DFT results

formula  system  method  remark  ΔE_rxn (species adsorbed separately) [eV]
reaction H2O2* → 2 OH* on Ir(111) precovered with 1.9 hfac per nm²  1.61 nm² cell, hfac: hexafluoroacetylacetonate  r2SCAN+rVV10//rev-vdW-DF2  not checked against measurements; an adsorbed state may be short-lived; the layer rearranges into a higher form than its reference, and a lower one may exist  -2.50
conversion of adsorbed Si2H6 to adsorbed SiH3SiH2 plus adsorbed hydrogen on Rh(211) covered beforehand by 1.7 hfac per nm²  1.78 nm² cell, hfac: hexafluoroacetylacetonate  optB88-vdW//rev-vdW-DF2  not checked against measurements; an adsorbed state may be short-lived; only a state on top of the layer, and a chemisorbed one may have been missed; it may split as it lands; the layer rearranges into a higher form than its reference, and a lower one may exist; an adsorbate has partly split; the layer has a lower arrangement that the search missed; the search may have missed a lower arrangement of the layer  -2.66